First-principles data

bare TiN film surface, (100) orientation, reaction SiMe3(NHSiMe3) → SiMe3* + NHSiMe3* (dissociative adsorption), A = 1.16 nm² per surface cell
functional: r²SCAN+rVV10
remark: crowded by its periodic images; its electronic state is in doubt
Si-N distance at the transition state (a bond that the reaction breaks): 2.59 Å
lower bound on the transition state's imaginary frequency: 35 cm-1